polar dissociation of an isolated Ir(O)H molecule to IrO⁺ and H⁻ by electron impact
functional: CCSD(T)//ωB97X-D3(BJ)
remark: not checked against measurements; some of this molecule's thresholds have a large triples correction
thermochemical reaction threshold ΔE(0 K): 11.68 eV

gas-phase electron-impact dissociative ionization IrHCl + e⁻ → Cl⁺ + IrH + 2e⁻
functional: B2GP-PLYP-D3(BJ)//ωB97X-D3(BJ)
remark: not checked against measurements
thermochemical reaction threshold ΔE(0 K): 16.22 eV

the gas-phase dissociative ionization e⁻ + PdCpF → PdCp + F⁺ + 2 e⁻
functional: PBE0-D3(BJ)//ωB97X-D3(BJ)
remark: not checked against measurements; a ground state's spin is unsure; a structure keeps a stray imaginary mode
thermochemical reaction threshold ΔE(0 K): 21.15 eV

gas-phase ion-pair formation e⁻ + SH(NEt2) → SH⁻ + NEt2⁺ (rearranged) + e⁻
functional: B2GP-PLYP-D3(BJ)//ωB97X-D3(BJ)
remark: not checked against measurements
thermochemical reaction threshold ΔE(0 K): 5.32 eV

gas-phase dissociative electron attachment e⁻ + PH2(NMe2) → PH2⁻ + NMe2
functional: CCSD(T)//ωB97X-D3(BJ)
remark: not checked against measurements
thermochemical reaction threshold ΔE(0 K): 1.59 eV

the gas-phase dissociative ionization e⁻ + MoHCl4 → MoHCl3⁺ + Cl + 2 e⁻
functional: B2GP-PLYP-D3(BJ)//ωB97X-D3(BJ)
remark: not checked against measurements
thermochemical reaction threshold ΔE(0 K): 11.15 eV

electron-capture-induced dissociation of vapor-phase Cr(PF3) into PF3 and Cr⁻
functional: ωB97M-V//ωB97X-D3(BJ)
remark: not checked against measurements
thermochemical reaction threshold ΔE(0 K): -0.58 eV

the gas-phase ion-pair formation e⁻ + SiFI3 → SiI3⁺ + F⁻ + e⁻
functional: r2SCAN-D4//ωB97X-D3(BJ)
remark: not checked against measurements
thermochemical reaction threshold ΔE(0 K): 10.00 eV